Simulation summary

[hybrid DFT (HSE06)] CdSe4SiTl2 (space group I-42m, tetragonal): theoretical energy gap = 1.26 eV
[hybrid DFT (HSE06)] Y3Sb2As (space group I4/mmm): theoretical energy gap = 0.00 eV
[hybrid DFT (HSE06)] F5Sb (space group C2/c, monoclinic): theoretical energy gap = 6.33 eV
[hybrid DFT (HSE06)] C8H8Br2 (space group P2_1/c, monoclinic): theoretical energy gap = 4.57 eV